[r2SCAN+rVV10] superlattice built from repeated rutile TiO2/HfO2 (100) bilayers, 7/1 cation-layer period, stress-free, P2/m symmetry, axes of the parent rutile cell (remark: not checked against measurements; the rutile cell can't hold a distortion that may lower it): unit cell parameter a = 4.613 angstrom, unit cell parameter b = 4.607 angstrom, unit cell parameter c = 2.990 angstrom, volume per f.u. = 31.77 Å^3
[HSE06+D3(BJ)] V_O–N complex near the a-HfO2/1L-WS2 interface, depth in a-HfO2 = 1.1 Å, relative to interface 1 (remark: one site in one model; the defect moves or rebonds away from this site): net spin polarization N↑ − N↓ in charge state +2 = 1 μ_B, length of the shortest bond formed by the N atom, with O, charge state +2 = 1.373 angstrom, q_IAO(N), charge state +2 = -0.35 e, maximum on-site spin moment from Hirshfeld partitioning, on N, charge state +2 = 0.61 μ_B
[CCSD(T)//ωB97X-D3(BJ)] gas-phase dissociative ionization e⁻ + ScCl2(NEtMe) → ScCl2⁺ + NEtMe + 2 e⁻ (remark: not checked against measurements): thermochemical threshold at 0 K = 11.22 eV
[PBEsol on HSE06 geometries] zincblende gallium(III) arsenide, Si(As)–Ga(As) center, charge +1, spin 1, about Cs symmetry, nucleus: As with 4 Ga at 2.43 to 2.47 Å, 4.11 Å from the atom with the most spin, mean of 2 alike (remark: the ground state is unsure; a mean over unlike nuclei or directions; not a gapped ground state in this method): eQV_zz/h at the ⁷⁵As nucleus = 14.3 MHz, Voronoi spin population of the atom = 0.047 electrons
[CCSD(T) with measured sublimation enthalpies and rev-vdW-DF2's formation energy of the solid] reaction Ti(CH3)2Cp2(g) + 2 SiH3N(CH3)2(g) → TiSi2(s) + 2 CpH(g) + 2 CH3NCH2(g) + 1/2 C2H4(g) + 3 H2(g) + CH4(g): reaction enthalpy ΔH at T = 298 K = 2.33 eV
[rev-vdW-DF2//r2SCAN+rVV10] amorphous InGaZnO4 with 6.9 × 10¹⁴ OH groups/cm², reaction O-H* + Zr(NEtMe)4 → O-Zr(NEtMe)3* + HNEtMe (first ligand exchange), 1.16 nm² supercell (remark: r2SCAN+rVV10 missed its lab check on barriers; no saddle was found; one patch of a glass that a learned potential made; the barrier from the intact adsorbed state is unknown; the path is probably at a poor site): overall ΔE‡ including the desorption step (greatest rise from any state to any that follows it) = 0.07 eV
[r2SCAN] Ag3Sn in Pmmn, D0a, b < c < a, (001)[010] shear, other stress components relaxed: elastic strain energy per atom at a shear strain of 13.1% = 24.7 meV/atom, elastic strain energy per atom at a shear strain of 14% = 27.1 meV/atom
[harmonic transition-state theory on rev-vdW-DF2] formation of CCCHCC* and H* from CHCCHCC* on the Al/Co-terminated CoAl(110) slab with I preadsorbed at an areal density of 3.3 nm⁻², surface cell area 0.91 nm² (remark: this method missed its lab check on clean surfaces' barriers; the barrier may be too high, as the path starts above the reactants' lowest state): log10(k1/s⁻¹), forward step, T = 200 °C = 1.6, log10(k1/s⁻¹), forward step, T = 300 °C = 3.7, log10(k1/s⁻¹), forward step, T = 400 °C = 5.2, log10(k_rev/s⁻¹) at 300 °C, per site at unit coverages = 3.8
[HSE06] threefold-coordinated Ge atom bonded to two Ge and one O, close to the GeO2/Ge(001) interface, 0.9 Å into the Ge from interface 1, total charge 0, reaction: Ge-H + NH3 → Ge-NH2 + H2 (remark: one path at one site in one model; the bonds that change differ from those named; an end point may not be fully relaxed; may include a change elsewhere in the stack; more than one step, with one saddle converged; the path dips below its start; not checked against measurements): Ea,fwd = 1.49 eV
[HSE06 on r2SCAN geometries] carborundum in F-43m, substitutional Fe on the Si site at the Si core of a Lomer dislocation, Burgers vector 1/2⟨110⟩, line along ⟨110⟩, glide plane (001), core structure: 5/7 ring, one defect per 12.3 Å of line (remark: not checked against measurements; the crystal between the cell's cores is strongly sheared): most stable charge state at the dislocation core with the Fermi level at mid-gap = -1 e, equilibrium charge state q in the bulk for EF = E_VBM + Eg/2 = -1 e, charge transition level ε(+1/0) at the dislocation core, relative to the bulk VBM = 0.46 eV, charge transition level ε(0/-1) at the dislocation core, relative to the bulk VBM = 1.09 eV, +2/+1 charge-state transition energy in the bulk crystal, away from the dislocation, referenced to the bulk valence band edge = 0.12 eV, +1/0 charge-state transition energy in the bulk crystal, away from the dislocation, referenced to the bulk valence band edge = 0.57 eV
[binary-encounter-Bethe (BEB) theory on G0W0 levels//ωB97X-D3(BJ)] gaseous Bi(NH2), name: amidobismuth (remark: not checked against measurements): Maxwellian electron-impact ionization rate coefficient at Te = 2 eV = 9.3e-16 m³/s, Maxwellian electron-impact ionization rate coefficient at Te = 3 eV = 4.9e-15 m³/s, Maxwellian electron-impact ionization rate coefficient at Te = 5 eV = 2.2e-14 m³/s, Maxwellian electron-impact ionization rate coefficient at Te = 10 eV = 8.1e-14 m³/s
[RPBE//rev-vdW-DF2] the reaction Ru(dmbd)(CO)3(g) + 17/3 O3(g) → Ru(s) + 6 CO2(g) + 3 CO(g) + 5 H2O(g), dmbd: 2,3-dimethylbutadiene (remark: this method missed its lab check, putting depositions too far uphill): reaction energy (electronic) = -40.45 eV, reaction Gibbs energy at 200 °C with all gaseous species at partial pressures of 1 bar = -45.29 eV, reaction Gibbs energy at 300 °C with all gaseous species at partial pressures of 1 bar = -46.30 eV, reaction Gibbs energy at 400 °C with all gaseous species at partial pressures of 1 bar = -47.31 eV
[HSE06] β-Ga2O3 in C2/m, C on O's site next to Li on Ga's site, charge +1, spin 1/2, on the Ga site with 6 O at a mean 2.00 Å and the O site with 4 Ga at a mean 2.01 Å, about Cs symmetry, nucleus: Ga with 5 O at 1.91 to 2.00 Å, 3.41 Å from the atom with the most spin, mean of 2 alike (remark: this charge is never the stable one): ⁶⁹Ga quadrupole coupling constant = 38.6 MHz, quadrupole asymmetry parameter = 0.15, Voronoi spin population of the atom = 0.004 electrons, site-projected net spin of s character (PAW sphere) = 0.001 electrons, atomic p spin population ρp (PAW sphere) = 0.002 electrons, d-projected spin magnetization within the atom's PAW sphere = 0.001 electrons
[r2SCAN+rVV10//rev-vdW-DF2] Cu(CF2C(O)CHC(CF3)O)* → Cu* + CF2C(O)CHC(CF3)O* at the Al/Cu-terminated η2-CuAl(001) surface, with axes labelled so that b < c < a (remark: this method puts whole depositions too far uphill): reaction energy with each species adsorbed separately = 0.01 eV
[RPBE//rev-vdW-DF2] reaction Cu(P(CH3)3)(Cp)* → Cu(P(CH3)3)* + (Cp)* on Al-terminated θ-CuAl2(001) precovered with 3.3 (Cp) per nm², surface cell area 1.83 nm² (remark: the barrier may be far too high, as the path may not begin at the reactant's lowest pose; the surface itself rearranges; the layer rearranges into a higher form than its reference, and a lower one may exist; the search may have missed a lower arrangement of the layer; it binds differently on the clean surface): ΔEa,app (covered − clean), with gas-phase reference states = 2.80 eV
[PBEsol] gold in Fm-3m, He on an interstitial site at the 90° (edge) 1/2⟨110⟩ dislocation, b = 1/2⟨110⟩, ξ ∥ ⟨112⟩, (111) glide plane, defect repeated periodically every 10.0 Å along the line (remark: the same calculation in r2SCAN missed its lab check in other metals): binding energy to the dislocation (positive = attractive) = 1.24 eV
[HSE06 ΔSCF on r2SCAN geometries] amorphous ternary oxide containing indium and zinc in a mole ratio of 1 to 2, Zn atom (neighbours O at 1.99, 2.05, 2.06 and 2.07 Å; H at 1.82 Å; nearest metal Zn at 2.89 Å; 1.82 Å from the defect) at interstitial H (charge -1; as H on metal; nearest metals Zn at 1.8 Å, In at 2.0 Å, Zn at 2.8 Å, Zn at 3.0 Å and In at 3.0 Å) (remark: not checked against measurements; a learned potential made the glass; usually not the lowest form at this charge; without the cell's charged background, about 0.2 eV higher per unit of positive charge): ΔEB(Zn 2p) with respect to the pristine-film Zn average = -0.29 eV
[r2SCAN] bixbyite indium sesquioxide, v(In)–N(O) center, In site type: 6 × O at mean 2.19 Å, spin polarization 0 μB at q = +2 and 1 μB at q = +1 (remark: it has rearranged away from the named sites; one charge is never the lowest (negative U); the host also self-traps holes; such barriers missed their lab check, and real ones can be far lower): height of the crossing point above the initial-state minimum in the configuration coordinate diagram, hole capture at q = +1 = 0.01 eV
[r2SCAN ΔSCF on r2SCAN+rVV10 geometries] pristine Mo(110), C atom (bonded to 3 H and N; one of 4 alike) of intact adsorbed Zr(NEtMe)4, at a coverage of 0.65/nm² (remark: not checked against measurements): core-level C 1s binding-energy shift (relative to C bonded to 3 H and N in gaseous Zr(NEtMe)4, a mean over 4 such atoms, after adding the adsorbate-free surface's work function) = -0.55 eV, initial-state part of the C 1s shift (relative to C bonded to 3 H and N in gaseous Zr(NEtMe)4, a mean over 4 such atoms, after adding the adsorbate-free surface's work function) = 1.77 eV, final-state (screening) part of the C 1s shift (relative to C bonded to 3 H and N in gaseous Zr(NEtMe)4, a mean over 4 such atoms, after adding the adsorbate-free surface's work function) = -2.32 eV
[r2SCAN+rVV10//rev-vdW-DF2] RuCp adsorbed on Al/Ru-terminated RuAl(110) (remark: the same calculation in rev-vdW-DF2 missed its lab check; the slab's lower magnetic state isn't used): reaction energy of formation from solid ruthenium, gaseous CH4 and gaseous H2 = 5.46 eV
[r2SCAN+rVV10 on r2SCAN geometries] cobalt disilicide in Fm-3m, cleavage along a (111) plane doped with F at Si sites, fluorite-type structure, 2.05 F per nm² (1 per 4 primitive surface cells), charge-neutral cell, cleaved between atomic planes 1.53 Å apart, Si-terminated on both sides (remark: not checked against measurements): segregation energy per F atom from the bulk to the relaxed fracture surface (negative for an embrittler) = -1.86 eV, relative change in relaxed cleavage energy compared with the pristine crystal = -15.8 %, relaxed cleavage energy (sum over both faces) = 3.23 J m-2
[LAK on r2SCAN geometries] amorphous ternary oxide containing gallium and zinc in a mole ratio of 1 to 1, O atom (bonded to 1 Ga and 2 Zn; to 1 Ga and 3 Zn without the defect; 1.96 Å from the defect) at interstitial H (charge +1; as a hydroxyl; nearest metals Ga at 2.4 Å, Ga at 2.5 Å, Ga at 2.6 Å, Zn at 2.9 Å and Zn at 3.1 Å) (remark: such values missed their lab check; a learned potential made the glass; includes a lasting rearrangement of the glass): ¹⁷O quadrupole coupling constant (C_Q) = -4.22 MHz
[HISS] an O vacancy with added N near the interface of amorphous ZrO2 on amorphous SiO2, 0.3 Å into the amorphous ZrO2 from interface 1 (remark: one site in one model; a metastable level in HSE06; the defect moves or rebonds away from this site; includes a wider rearrangement of the stack; the same calculation in HSE06 missed its lab check): Et − Ev (+3/+2), a-ZrO2 = 1.98 eV, Et − Ev (+2/+1), a-ZrO2 = 1.71 eV
[r2SCAN] cubic yttrium(III) oxide, Sb(Y) center, Y site type: 6 × O at mean 2.28 Å, spin polarization 0 μB at q = +2 and 1 μB at q = +1 (remark: one charge is never the lowest (negative U); this method missed its lab check): (+2/+1) double donor level above the valence band = 2.86 eV, (+2/+1) double donor level below the conduction band = 1.82 eV
[RPBE//r2SCAN+rVV10] H-covered Si(110) surface, apart from the reacting sites, reaction GeCl4(g) → GeCl3* + Cl* (dissociative adsorption) at two top atoms that face each other across a trough (bare Si and bare Si), 1.25 nm² surface cell (remark: not checked against measurements): pre-reaction adsorption energy, negative when bound = 0.21 eV, reaction energy from separated reactants to product = -1.93 eV
[HSE06-D3(BJ) on r2SCAN+rVV10 geometries] single chlorine atom on a pristine suspended graphene membrane (remark: barely checked against measurements): E_ads at the preferred site (vs. isolated atom, > 0 if bound) = 0.68 eV, adsorption energy referenced to ½ Cl2, at the deepest site = 0.64 eV
[B3LYP-D4/C-PCM with no outer waters] aqueous-phase [Hf(C5H7NO4)(OH)2(H2O)2], distorted pentagonal bipyramidal, singlet, ligand bound by 1 amine N and 2 carboxyl O; ligand, in any protonation state: L-glutamate: shortest Hf–O(carboxyl) bond length = 2.119 angstrom, longest bond distance between Hf and a carboxyl O of the ligand = 2.184 angstrom, d(Hf–N_amine) = 2.419 angstrom, d_min(Hf–OH) = 2.002 angstrom, Hf–OH bond length (max) = 2.037 angstrom, minimum Hf–O(H2O) bond distance = 2.300 angstrom
[TASK on r2SCAN+rVV10 geometries] shorted capacitor with a tetragonal PbTiO3 (001) ferroelectric layer (P4mm) on SrRuO3(001) with SrO termination and under Ag(001), 17 cation layers ending in TiO2, cubic perovskite SrRuO3 and fcc Ag coherently strained to the film, ideal abrupt interfaces, single-domain, P ↓ spontaneously reversed from P ↑ (remark: the same calculation in HSE06 missed its lab check; the top electrode is strained by up to 5.0%; sensitive to the k-mesh; carriers spilled into the film in r2SCAN+rVV10, so barriers and fields reflect a pinned band edge, not the interface): conduction-band offset from the electrode Fermi level (P away from the interface) = 1.05 eV, n-type Schottky barrier with polarisation pointing towards the interface = -0.32 eV, hole barrier Φh at the interface with negative bound polarization charge = 1.43 eV, hole Schottky barrier height with polarization pointing toward the interface = 2.81 eV
[binary-encounter-Bethe (BEB) theory on G0W0 levels//ωB97X-D3(BJ)] gaseous Rh(NH3), name: amminerhodium (remark: not checked against measurements): total electron ionization (EI) cross-section maximum = 14.1 Å², electron energy at the peak of the ionisation cross section = 64 eV
[binary-encounter-Bethe (BEB) theory on G0W0 levels//ωB97X-D3(BJ)] gaseous IrCp(cod), name: (1,5-cyclooctadiene)(cyclopentadienyl)iridium (remark: not checked against measurements): Maxwellian electron-impact ionization rate coefficient at Te = 2 eV = 2.5e-15 m³/s, Maxwellian electron-impact ionization rate coefficient at Te = 3 eV = 1.5e-14 m³/s, Maxwellian electron-impact ionization rate coefficient at Te = 5 eV = 7.7e-14 m³/s, Maxwellian electron-impact ionization rate coefficient at Te = 10 eV = 3.4e-13 m³/s
[PBEsol + harmonic transition-state theory on rescaled r2SCAN geometries and vibrations] purple gold in Fm-3m, helium diffusing interstitially, along the migration path, He displaces a host Al atom and occupies its site (remark: not checked against measurements): log10 of the diffusion coefficient in m²/s at 100 °C = -37.0, log10 of the diffusion coefficient in m²/s at 400 °C = -22.9, log10 of the diffusion coefficient in m²/s at 800 °C = -16.3, diffusion Ea (local Arrhenius slope, 400 °C) = 2.36 eV, base-10 logarithm of the Arrhenius prefactor for diffusion in m²/s at 400 °C = -5.2
[RPBE//r2SCAN+rVV10] CuCl (110), reaction Cu(N2H4)* + N2H4(g) → Cu(N2H4)2* at a top Cu atom (originally bonded to 3 Cl), 1.60 nm² surface cell (remark: not checked against measurements; the whole slab distorted, so it may not be the real surface): ΔE of ligand uptake = -0.38 eV